Simulation summary

Calculations on a free pair of neutral calcium and technetium atoms (energies in the center-of-mass system, collision at zero impact parameter, lowest state found) with scalar-relativistic LDA (remark: not checked against measurements) yield a r_min at 1 eV of 1.684 Å, a r_min at 3 eV of 1.600 Å, a r_min at 10 eV of 1.453 Å, a r_min at 30 eV of 1.266 Å, a r_min at 100 eV of 1.018 Å and a r_min at 300 eV of 0.801 Å. With optB88-vdW//r2SCAN+rVV10, we obtain for the reaction Ge2H6 → GeH2(GeH3)* + H* on Ge(100) (2×1) reconstructed surface with every dimer atom capped by one H (simulation cell cross-section 1.28 nm²) (remark: not checked against measurements) a ΔEr for forming the adsorbed products from the non-interacting reactants of -0.52 eV. With transition-state theory on optB88-vdW//r2SCAN+rVV10, we obtain for the reaction O-H* + HfI4 → O-HfI3* + HI at a full inhibitor layer of (dimethylamino)trimethylsilane (bound by SiMe3(NMe2) + H* → SiC3H9* + C2H7N; 2.8 per nm²) on a-SiO2 with an OH site density of 4.1 sites/nm² (1.45 nm² surface unit cell, gas-phase pressure of 10 Pa) (remark: not checked against measurements; an unconfirmed saddle; one patch of a glass that a learned potential made; the slab has a lower form; with estimated vibrations) a log10(net TOF / s⁻¹) at 150 °C, without competing reactions of -17.8, a log10(net TOF / s⁻¹) at 250 °C, without competing reactions of -14.6 and a log10(net TOF / s⁻¹) at 350 °C, without competing reactions of -12.4. Calculations on the gas-phase electron-impact dissociative ionization N2O + e⁻ → O⁺ + N2 + 2e⁻ (parent molecule: nitrous oxide) with PBE0-D3(BJ)//ωB97X-D3(BJ) yield a thermochemical threshold at 0 K of 15.85 eV. Calculations on AlH2Cl(ads) → AlH2(ads) + Cl(ads) on the W(110) surface with r2SCAN+rVV10//rev-vdW-DF2 (remark: this method puts whole depositions too far uphill) yield a reaction energy for separately adsorbed reactants and products of 0.04 eV. With r2SCAN-D4//ωB97X-D3(BJ), we obtain for the gas-phase ion-pair formation e⁻ + Ru(C6H6)(chd) → Ru(C6H6)⁻ + chd⁺ + e⁻ (chd: 1,3-cyclohexadiene) (remark: not checked against measurements) a thermochemical threshold at 0 K of 10.75 eV. Calculations on the recoil ejection of SiCl3 from the surface of Si(100)-(2×1):H surface (initially one H per dimer atom) with HCl added at a coverage of 3.4 nm⁻² (center-of-mass impulse on SiCl3 along the outward normal, with its Si atom 1.19 Å below the highest atom and 1 Si-Si bond to the substrate, cell area 1.18 nm², T = 0 K) with r2SCAN molecular dynamics (remark: not checked against measurements) yield a kinetic energy left in the outward centre-of-mass motion of SiCl3 once free of the surface, estimated for a recoil of 4.373 eV of 0.12 eV. With TASK, we obtain for a Si vacancy near the interface of pseudomorphic Si0.5Ge0.5 on Si(001) (4.9 Å into the Si0.5Ge0.5 from interface 1, at a site bonded to 2 Ge + 2 Si) (remark: one site in one model; the same calculation in HSE06 missed its lab check) an E(0/-1) − EV, with EV of Si0.5Ge0.5 of 0.23 eV and an E(-1/-2) − EV, with EV of Si0.5Ge0.5 of 0.51 eV. Calculations on an O atom (bonded to 1 In and 3 Zn at 1.99 to 2.16 Å) in amorphous ternary oxide containing indium and zinc in a mole ratio of 1 to 5 (non-defective cell, melt-quench realization 1) with r2SCAN with semicore states (remark: such values missed their lab check; a learned potential made the glass) yield a ¹⁷O NMR quadrupolar coupling parameter C_Q of 3.99 MHz. Calculations on RuF4(ads) → RuF3(ads) + F(ads) on the Ru(0001) surface with rev-vdW-DF2 (remark: this method puts whole depositions too far uphill) yield a reaction energy for separately adsorbed reactants and products of -0.51 eV. Calculations on an O atom (bonded to 1 In and 3 Zn; 3.13 Å from the defect) at interstitial H (charge -1; as H on metal; nearest metals Zn at 1.7 Å, In at 1.9 Å, Zn at 2.6 Å, Zn at 2.8 Å and Zn at 3.2 Å) in amorphous ternary oxide containing indium and zinc in a mole ratio of 1 to 3 with r2SCAN (remark: such values missed their lab check; a learned potential made the glass; usually not the lowest form at this charge; the sign means little, as η is near 1) yield a ¹⁷O NMR quadrupolar coupling parameter C_Q of -1.46 MHz and an EFG tensor asymmetry of 0.97. With ωB97X-D3(BJ), we obtain for gaseous RuH2(CO)4⁺ (doublet, rearranged, cation of: tetracarbonyldihydridoruthenium) a zero-point energy of 1.322 eV. With r2SCAN + Landauer transport, we obtain for the Σ31 (651)[-111] symmetric tilt grain boundary in CsCl-type RuAl (remark: this method missed its lab check on pure metals' clean boundaries) a specific resistance of 0.585 fΩ m², a 1 − T̄ (T̄ = mean electron transmission probability) of 44.4 % and a ballistic Landauer conductance per unit area of 0.7592 ×10¹⁵ S/m². With ωB97M-V//ωB97X-D3(BJ), we obtain for gaseous Mo(CO)(PF3) (name: carbonyl(trifluorophosphine)molybdenum) (remark: a ground state's spin is unsure) a Mo 4d weight in the hole orbital created by vertical ionization of 74 %, an O 2p weight in the hole orbital created by vertical ionization of 8 %, a P 3p weight in the hole orbital created by vertical ionization of 6 %, a C 2p weight in the hole orbital created by vertical ionization of 6 % and a root-mean-square (RMS) radius of the orbital from which the electron is removed in vertical ionization of 1.6 Å. With ωB97M-V//PBE0-D3(BJ), we obtain for the gas-phase reaction SiH3(NHEt) → SiH4 + HN=CHMe (remark: not checked against measurements) a ΔrH(298 K) of 130.3 kJ mol⁻¹, a Gibbs free energy change of the reaction at 298 K and 1 bar of 91 kJ mol⁻¹, a Gibbs free energy change of the reaction at 500 K and 1 bar of 63 kJ mol⁻¹ and a Gibbs free energy change of the reaction at 700 K and 1 bar of 35 kJ mol⁻¹. With transition-state theory on r2SCAN+rVV10, we obtain for the reaction SiH3(NiPr2) → SiH3* + NiPr2* (SiH3(NiPr2) = (diisopropylamino)silane) at a full inhibitor layer of butanethiol (bound by BuSH → C4H9S* + ½ H2; 5.9 per nm²) on clean Mo(110) surface (1.54 nm² surface unit cell, gas-phase pressure of 10 Pa) (remark: not checked against measurements; a structure isn't fully relaxed; from a constrained structure, not a true saddle; the inhibitors move aside, over an unknown barrier; with estimated vibrations) a log10 of the prefactor of the reaction from the adsorbed state in s⁻¹ at 250 °C of 12.0 and a log10 of the rate constant from the adsorbed state in s⁻¹ at 250 °C of -45.1.